Simulation summary

Task: estimate the r²SCAN+rVV10 result for Ba3ClGaS4 [Pnma, No. 62] (remark: without LO-TO splitting).
Answer: ω_max(Γ) 395 cm-1

Task: estimate the r²SCAN+U result for Co2InO6Sn [R3, No. 146] (remark: without LO-TO splitting).
Answer: ω_max(Γ) 659 cm-1